harmonic transition-state theory on RPBE//rev-vdW-DF2 gives dissociation of adsorbed SiHCl$_3$ into SiHCl$_2$* and Cl* on Si-terminated CoSi$_2$(111) bearing 3.4 acetylacetonate per nm² (1.49 nm² cell, acac: acetylacetonate) (remark: the layer has a lower arrangement that the search missed; the barrier may be too high, as the path starts above the reactants' lowest state; counts from the reactant's rearranged layer; the top may be too high, as its layer is in a higher form than the reactant's; the barrier may be too low, as DFT didn't follow the whole path) a log10 of the reactive sticking probability at 300 °C, assuming no blocking by the layer of -29.1.
RPBE predicts that Zn solute at the Σ11 (113)/[1$\bar{1}$0] symmetrical tilt grain boundary of bcc Mo (one solute atom per 0.99 nm²) (remark: only its sign in r2SCAN was checked against measurements) has a Δ(2γ_int) per solute atom in the Rice-Wang model, solute at its most stable site on either fracture surface (negative = embrittling) of -1.03 eV.
PBE0-D3(BJ)/SMD//B3LYP-D4 with 12 explicit outer waters predicts that the formation of neutral [Ru(C$_2$H$_4$NO$_2$)(OH)(H$_2$O)$_3$] and H⁺ from the [Ru(C$_2$H$_4$NO$_2$)(H$_2$O)$_4$]⁺ cation in water (ligand, in any protonation state: glycinate) (remark: the same calculation in ωB97M-V/SMD missed its lab check; the method's mean absolute error on like measurements is 2.2 log units) has a −log₁₀ K$_a$ (T = 25 °C) of 7.6.
PBEsol ΔSCF on HSE06 geometries gives an O atom (bonded to 2 Al at 1.77 to 1.88 Å and 1 Ga at 1.85 Å; 4.7 Å from the defect's centre; 0.5 Å into the amorphous Al2O3 from the interface) at an O vacancy (charge 0; 1.4 Å into the amorphous InGaZn4O7 from the interface) in a stack of amorphous InGaZn$_4$O$_7$ capped with amorphous Al$_2$O$_3$ (remark: atoms' shifts narrowly missed their lab check; one small model of the interface) an O 1s chemical shift relative to the same atom in the absence of the defect of 0.00 eV, an initial-state term of ΔE$_B$(O 1s) relative to the same atom in the defect-free model of -0.04 eV and a final-state contribution to the O 1s core-level shift relative to the same atom without the defect of 0.04 eV.
binary-encounter-Bethe (BEB) theory on G0W0 levels//ωB97X-D3(BJ) gives gaseous ZnEt2(OH2) (name: aquadiethylzinc) (remark: not checked against measurements) an electron energy at the ionization cross section maximum of 79 eV.
PBE0-D3(BJ)/SMD//B3LYP-D4 predicts that the aqueous cleavage of the Ti-O bond of TiF3-OSi(OH)3 (a cluster model of a silicate of Ti) by H2O2 (keeping its O-O bond) (3 further explicit waters, etchant at 1 mol/L, a path on which the metal first binds the new group) (remark: this method missed its lab check; includes the metal's uptake of water; the metal may hold too few waters; forms with a further bridge, which can be much lower, were left out) has a ΔG(TS5, Ti-O breaking) at 25 °C relative to separated reactants of -5.6 kJ/mol and a G$_{rel}$ of the product complex (25 °C, reference: infinitely separated reactants) of -22.7 kJ/mol.
r²SCAN+rVV10 predicts that an O atom (in O4Ru; bonded to Ru, and to Si of the surface) of reacted RuO4 (turned into CH3O4Ru (with CH3 from the slab, on Si)) on CH$_3$-terminated α-cristobalite SiO$_2$(101) (4.9 Si-CH$_3$/nm²) (coverage 0.61 per nm²) (remark: other products may be lower) has a d(O–Ru) of 1.90 Å, an O–Si(surf) bond length of 1.64 Å and a height h above the top non-H atom of the adsorbate-free slab of -0.7 Å.
HSE06 on r²SCAN geometries gives an O atom (bonded to 1 In and 2 Ga; 3.98 Å from the defect) at interstitial H (charge -1; as a hydroxyl; nearest metals Zn at 2.4 Å, Zn at 2.4 Å, Zn at 2.4 Å, Ga at 2.6 Å and In at 2.7 Å) in amorphous In-Ga-Zn oxide (In:Ga:Zn = 1:3:2) (remark: such values missed their lab check; a learned potential made the glass; metals trap two of the electrons, and in HSE06 such forms are almost never as stable as charge +1; includes a lasting rearrangement of the glass) a NQCC C_Q for ¹⁷O of 5.12 MHz.
rev-vdW-DF2 predicts that the step AlCl3* → AlCl2* + Cl* on Cl-precovered RhAl(110) (Al/Rh termination, 5.9 Cl nm⁻²) (slab cell with a surface area of 1.01 nm²) (remark: this method missed its lab check on clean surfaces' barriers; the saddle has no imaginary mode on a rigid slab; the layer rearranges into a higher form than its reference, and a lower one may exist; any barrier to entering the layer is left out) has a TS energy vs. gas-phase reactant of -0.60 eV.
r²SCAN predicts that vacancy-mediated Bi diffusion in cubic scandium trialuminide [Pm$\bar{3}$m] (on Al's site, paired with a vacancy of Al) (remark: this method missed its lab check) has an activation energy of diffusion at a fixed vacancy concentration of 0.68 eV.
r²SCAN predicts that the F-H pair (F off-centre on a vacant Ru site and interstitial H) in hexagonal elemental ruthenium [P6$_3$/mmc] (96-site supercell) (remark: not checked against measurements; may include binding to the vacancy beside F; the interaction reaches far, so further shells and periodic images may matter) has an E$_b$ of the most stable configuration found (E$_b$ > 0 for attraction) of 0.480 eV.
r²SCAN on r²SCAN+rVV10 geometries predicts that an F atom (bonded to Si and Ti of the surface) of reacted SF4 (split into S (on Si and Ti), 3 × F (on Ti) and F (on Si and Ti)) on clean C54 TiSi$_2$(001) surface (coverage 0.64 per nm²) (remark: the thin slab distorts; the surface is metastable, as it has a lower form; other products may be lower) has an initial-state Bader charge of F (no core hole) of -0.88 e, a F Bader charge (core-hole state, incl. hole charge) of -0.12 e and a Bader electrons gained by the adsorbate upon core-hole creation (overestimates the charge transfer) of 0.29.
HSE predicts that a Co$_\text{Ti}$ center in anatase titanium(IV) oxide [I4$_1$/amd] (charge +2, spin 3/2, about C1 symmetry, nucleus: Ti with 6 O at 1.86 to 2.32 Å, 3.13 Å from the atom with the most spin) (remark: hardly checked against measurements for such a metal; a lower, rearranged state exists) has a ⁴⁷Ti Fermi contact term a$_{iso}$ of 0.98 MHz and a ⁴⁷Ti anisotropic hyperfine coupling b (A∥ = a + 2b) of -0.08 MHz.
HSE06-D3(BJ)//r²SCAN+rVV10 gives the reaction N-H* + Ga(NMe2)3 → N-Ga(NMe2)2* + HNMe2 (first ligand exchange) on β-Si3N4(0001) with 6.0 NH2 and 6.0 NH per nm² (1.50 nm² cell) (remark: not checked against measurements) an E$_{ads}$ before reaction (negative = bound) of -1.22 eV, a final-state energy with the by-product desorbed, referenced to the isolated reactants of -0.53 eV, a reaction energy ΔE at the best site sampled, with reactants and products at infinite separation of -0.89 eV, a reaction energy from isolated reactants to adsorbed products (before desorption) of -1.66 eV and an energy of desorption of the volatile reaction product of 1.13 eV.
HSE06-D3(BJ)//r²SCAN+rVV10 gives the reaction Si2H5* + H* → SiH2* + SiH4(g) (elimination from an adsorbed fragment; the group's SiH3 leaves with the other site's H, and its Si atom bonds to that site) at the two atoms of one dimer (Ge-Si2H5 and Ge-H) on otherwise H-covered Ge(001)-2×1 (2.56 nm² cell) (remark: not checked against measurements) an energy change of reaction, final state = separated products of 1.33 eV, a reaction energy to the adsorbed products, before desorption of 0.97 eV and a desorption energy of the volatile product of 0.36 eV.
r²SCAN+rVV10 gives a Cl atom (bonded to Hf, and to Hf of the surface) of intact adsorbed HfCp2Cl2 on hydroxylated monoclinic HfO$_2$ ($\bar{1}$11) facet with 2.3 terminal OH and 2.3 μ-OH groups per nm² (coverage 0.76 per nm²) a d(Cl–Hf) of 2.76 Å, a Cl–Hf(surf) bond length of 2.62 Å and a height h above the top non-H atom of the adsorbate-free slab of 0.7 Å.
PBEsol (partly with r²SCAN force constants) + T-matrix and Boltzmann transport predicts that Ru on Ga's site in zinc-blende GaP [F-43m] (charge +1, no free-carrier scattering, 1e20 defects/cm³) (remark: the same calculation in r2SCAN missed its lab check on dopants that give free carriers; the defect's scattering is probably a little low; from a small supercell, whose images affect the defect strongly) has an avg. phonon-defect scattering rate (ΔIFC only, f = 0.5 THz) of 0.0023 ns⁻¹, an avg. phonon-defect scattering rate (ΔIFC only, f = 1 THz) of 0.041 ns⁻¹, an avg. phonon-defect scattering rate (ΔIFC only, f = 1.5 THz) of 0.41 ns⁻¹, an avg. phonon-defect scattering rate (ΔIFC only, f = 2 THz) of 3.7 ns⁻¹ and an avg. phonon-defect scattering rate (ΔIFC only, f = 3 THz) of 29 ns⁻¹.
GGA-PBEsol predicts that adsorbed atomic Cl on the (111) surface of Ir [Fm-3m] (unreconstructed, with the B step (close-packed, with a triangular microfacet), on the vicinal (332) surface with terraces 12.5 Å wide, one Cl per 8.1 Å of step, with Cl at the step, bonded to 2 Ir of the step's edge) (remark: converged only to about 0.04 eV) has a work function change relative to the clean surface of 0.02 eV.
r²SCAN-D4/SMD//B3LYP-D4 gives the cleavage of the Mo–O bond by HF in water for the MoO$_2$(OH)-OMoO$_2$OH cluster model of MoO$_3$ (6 further explicit waters, etchant at 1 mol/L, a path on which the metal first binds the new group) (remark: this method missed its lab check; includes the metal's uptake of water; the metal may hold too few waters; forms with a further bridge, which can be much lower, were left out) a G$_{rel}$ of the product complex (25 °C, reference: infinitely separated reactants) of -5.7 kJ/mol.
r²SCAN+rVV10 predicts that the reaction SiH2Cl2(g) → SiH2Cl* + Cl* (dissociative adsorption; SiH2Cl goes to the Ge atom and Cl to the Sn atom) at neighbouring atoms of two dimers in one row (bare Ge and bare Sn) on 2×1-reconstructed Ge(001), otherwise H-terminated (2.56 nm² cell) has a R(Si-Ge) in the transition-state geometry, new bond of 2.83 Å, a R(Cl-Sn) in the transition-state geometry, new bond of 2.85 Å, a TS bond length of the Si–Cl bond that is cleaved of 2.18 Å and a lower limit of the transition-state imaginary frequency of 102 1/cm.
TASK on r²SCAN geometries predicts that Se_N-doped cubic BN (F-43m) at 1.56% N-site occupancy (1.3×10^21 cm^-3) (periodic array of neutral dopants, at the undoped r2SCAN lattice, no spin-orbit coupling) (remark: not checked against measurements) has an E$_F$ relative to the CB edge of 0.468 eV.
ωB97X-D3(BJ) gives the gas-phase reaction of Sb(N(CH$_3$)$_2$)3 with SiH$_4$ to form Sb(N(CH$_3$)$_2$)2(SiH$_3$) and HN(CH$_3$)$_2$ a ΔS$_r$(T = 298 K, P = 1 bar) of 44.2 J/(mol K) and a zero-point vibrational energy contribution to the heat of reaction of 10.6 kJ/mol.
HSE gives La replacing Ti in the TiN(001) / a-Al$_2$O$_3$ / TiN(001) stack with 5.2 O atoms per nm² in excess (1.4 Å from the electrode's outer plane at interface 1, at a site bonded to 5 N + 1 O, 8.6×10¹³ per cm²) (remark: one site in one model; the defect moves or rebonds away from this site) a QTAIM atomic charge of La of 2.14 e.
PBEsol ΔSCF on r²SCAN geometries predicts that As$_\text{C}$-Be$_\text{C}$ in cubic carbon [Fd$\bar{3}$m] (charge +1, atom: C with 3 C at 1.52 to 1.54 Å and 1 As at 1.84 Å, 1.8 Å from the defect) (remark: such values missed their lab check; one k-point can split like atoms by about 0.3 eV) has a ΔE$_B$(C 1s) relative to the perfect crystal of 0.30 eV.